| Formula | Space group | System | Functional | Calculated electronic band gap [eV] |
|---|---|---|---|---|
| thortveitite-type Ca2As2O7 | - | - | HSE06@PBE | 5.42 |
| monoclinic Ge1 N8 Si5 | Pm, no. 6 | -2.4% uniaxial strain along [010] | GFN1-xTB (tight binding) | 3.87 |
| TaWCo6 | P-6m2 | +1.5% biaxial strain in the (11-20) plane, other dimensions held | AM05 | 0.00 |
| AlGa3P4 | P-43m | - | HSE06@PBE | 2.26 |
| rhombohedral Na2SnWO6 (sodium tin tungsten oxide) | R-3, no. 148 | -0.75% biaxial strain in the (0001) plane | HSE06@PBE | 4.76 |
| TiSn3O8 | Immm | -1.5% uniaxial strain along [100] | PBE | 1.80 |
| orthorhombic MgCd2ZnS4 (magnesium cadmium zinc sulfide) | Pmmm, no. 47 | at 3 GPa | LDA (VWN) | 0.00 |
| monoclinic Ag6 Cr1 Ge1 S8 | Pm, no. 6 | +2% biaxial strain in the (010) plane, other dimensions held | HSE06 | 0.75 |
| Mo3Se5S | - | sheet, +1.5% biaxial strain in its plane | PW91 | 1.34 |
| EuPtAlZn2 | Imm2 | - | PBEsol | 0.00 |
| monoclinic Ge1 O6 Si2 | C2, no. 5 | - | PBE | 4.80 |
| monoclinic HfZrS4 (hafnium zirconium sulfide) | Pc, no. 7 | - | AM05+U | 0.91 |